First-principles data

compound  space group  theory  result
Fe2Ir3  R-3m  r²SCAN  nearest-neighbour Fe–Ir distance 2.61 angstrom
Ba2ScPd4Sn3  P-4m2  r²SCAN  ε″ (interband, 0.5 eV) 59; ε″ (interband, 0.75 eV) 41; ε″ (interband, 1 eV) 29; ε″ (interband, 1.25 eV) 25; ε″ (interband, 1.5 eV) 19; ε″ (interband, 2 eV) 11
La3O2N  Pnma  HSE06  calculated energy band gap 0.0 eV
HfZr6Ti2  P6/mmm  r²SCAN  Bader volume averaged over Hf sites 21.0 Å³; Bader volume averaged over Zr sites 23.4 Å³; Bader volume averaged over Ti sites 15.6 Å³